Computed values

crystal, space group, method, result
TlCuZrS3, "Cmcm, orthorhombic", r2SCAN meta-GGA, "per-atom electron population of the occupied S(3p) states 4.7; sulfur 3p band centre (filled states only, valence band top at zero) -3.28 eV"
Zr8Te2S, "C2/m, monoclinic", r2SCAN meta-GGA, per-atom electron population of the occupied S(3p) states 4.4; centroid of the occupied S 3p PDOS (EF = 0) -5.90 eV
C9H10ClNO, P-1, r2SCAN+rVV10, "per-atom electron population of the occupied N(2p) states 3.4; nitrogen 2p band centre (filled states only, valence band top at zero) -6.22 eV; per-atom electron population of the occupied Cl(3p) states 5.1; chlorine 3p band centre (filled states only, valence band top at zero) -3.70 eV"
Sr3Ce2HfP6, "C2/m, monoclinic", r2SCAN+rVV10, "per-atom electron population of the occupied Ce(5d) states 2.3; per-atom electron population of the occupied Ce(4f) states 1.0; cerium 4f band centre (filled states only, valence band top at zero) -0.63 eV; per-atom electron population of the occupied Hf(5d) states 2.7; per-atom electron population of the occupied P(3p) states 4.2; phosphorus 3p band centre (filled states only, valence band top at zero) -1.53 eV"